Calculated properties

DFT-r2SCAN gives vanadium substituting for Ge (next to 2 S and 2 Se) in ordered GeS0.5Se1.5 [C2] (substitution level 1/12) a net μ_spin per cell of 1 Bohr magnetons and a maximum atom-resolved spin moment of 0.990 Bohr magnetons.